{"compound": "Sr3SiO5", "space_group": "I4/mcm", "system": "Ba-for-Sr substitution (8-fold site), 1 in 12", "method": "r2SCAN+D3(BJ)-ATM", "remark": "doubtful: it includes the strain energy of another functional's geometry", "substitutional energy [eV]": 0.63}